Calculated properties

AgGeSb2 in Cc, no. 9; r2SCAN+rVV10; volume: 25.6 Å³ per atom
GeTaSe4 in C2/m, no. 12; r2SCAN+rVV10; volume: 25.2 Å³ per atom